GGA-PBE run on HfZr2SiO8 (Pmm2) finished: D_calc = 6.504 g/cc, average distance from each atom to its closest neighbor = 1.989 Å, cell parameter a = 3.485 Å, cell parameter along the b axis = 3.516 Å, lattice parameter c = 10.77 Å, mean Si-site bond distance (CN = 4) = 1.915 Å
GGA-PBEsol run on BaSrZrSnO6 (P42/m) finished: D_calc = 6.342 g/cc, average distance from each atom to its closest neighbor = 2.193 Å, cell parameter a = 5.795 Å, lattice parameter c = 8.279 Å, mean Sn-site bond distance (CN = 6) = 2.064 Å
rev-vdW-DF2 run on InBNSb (Pmm2) finished: D_calc = 5.765 g/cc, average distance from each atom to its closest neighbor = 1.859 Å, cell parameter a = 2.875 Å, cell parameter along the b axis = 6.084 Å, lattice parameter c = 8.608 Å, mean first-shell distance at the In site = 2.226 Å
GGA-PBEsol run on β-GaN finished: D_calc = 6.104 g/cc, average distance from each atom to its closest neighbor = 1.948 Å, cell parameter a = 4.500 Å, minimum pair distance r_min around Ga sites = 1.948 Å [measured: density = 6.095 g/cm³ (zincblende), a = 4.5 Å (zincblende, 298 K)]
GGA-PBE run on face-centered cubic Co (remark: doubtful) finished: D_calc = 8.983 g/cc [measured: density = 8.8 g/cm³ (fcc, 298 K)]
PBE+D3(BJ) run on Nb2S3Se (P3m1) finished: D_calc = 5.172 g/cc, average distance from each atom to its closest neighbor = 2.485 Å, cell parameter a = 3.331 Å, lattice parameter c = 12.06 Å, mean Nb-site bond distance (CN = 6) = 2.497 Å
PBE+D3(BJ) run on Nb4S3Se3Te2 (P3m1) finished: D_calc = 6.272 g/cc, average distance from each atom to its closest neighbor = 2.570 Å, cell parameter a = 3.417 Å, lattice parameter c = 25.13 Å, mean Nb-site bond distance (CN = 6) = 2.595 Å
GGA-PBEsol run on Zn4S2TeSe (P-4m2) finished: D_calc = 5.009 g/cc, average distance from each atom to its closest neighbor = 2.394 Å, cell parameter a = 3.976 Å, lattice parameter c = 22.32 Å, mean Zn-site bond distance (CN = 4) = 2.432 Å
GGA-PBEsol run on MgTe (P6_422) finished: D_calc = 4.288 g/cc, average distance from each atom to its closest neighbor = 2.812 Å, cell parameter a = 4.413 Å, lattice parameter c = 10.46 Å, minimum pair distance r_min around Mg sites = 2.812 Å [measured: MgTe (wurtzite, P63mc): density = 3.85 g/cm³]
GGA-PBEsol run on TiSnSi2O8 (Pmmm) finished: D_calc = 5.033 g/cc, average distance from each atom to its closest neighbor = 1.848 Å, cell parameter a = 2.882 Å, cell parameter along the b axis = 6.301 Å, lattice parameter c = 6.372 Å, mean Ti-site bond distance (CN = 6) = 1.923 Å
GGA-PBE run on HfWC2 (R-3m) finished: D_calc = 14.14 g/cc, average distance from each atom to its closest neighbor = 2.229 Å, cell parameter a = 3.175 Å, lattice parameter c = 15.60 Å, mean W-site bond distance (CN = 6) = 2.210 Å
GGA-PBEsol run on Ni7Al2Si2 (P-6m2) finished: D_calc = 6.832 g/cc, average distance from each atom to its closest neighbor = 2.316 Å, cell parameter a = 3.869 Å, lattice parameter c = 9.767 Å, mean Si-site bond distance (CN = 10) = 2.445 Å
r²SCAN run on PdPt2NiSi4 (Pm) finished: D_calc = 9.722 g/cc, average distance from each atom to its closest neighbor = 2.374 Å, cell parameter a = 5.453 Å, cell parameter along the b axis = 3.521 Å, lattice parameter c = 5.939 Å, lattice parameter β (conventional cell) = 90.08 °
GGA-PBEsol run on AgFeAsCl (R3m) (remark: not the ground state) finished: D_calc = 6.787 g/cc, average distance from each atom to its closest neighbor = 2.389 Å, cell parameter a = 3.162 Å, lattice parameter c = 23.24 Å, mean Fe-site bond distance (CN = 6) = 2.385 Å
GGA-PBEsol run on K3TeF (Pm-3m), under biaxial strain of +1.2% in the (001) plane finished: D_calc = 3.022 g/cc, average distance from each atom to its closest neighbor = 2.836 Å, shortest center-to-vertex distance in the F coordination polyhedron = 2.596 Å, longest F–X distance (X = first-shell neighbor) = 2.642 Å, ε_zz (z normal to the (001) plane) = -0.559 %
GGA-PBEsol run on LaAu2 (P6/mmm) finished: D_calc = 12.65 g/cc, cell parameter a = 4.753 Å, lattice parameter c = 3.574 Å